{"formula": "TiSiC2", "sg": "R3m", "xc": "PBE0", "calculated largest spacing between adjacent energy levels near the Fermi level [eV]": 2.849, "calculated electronic gap between occupied and empty levels [eV]": 2.849}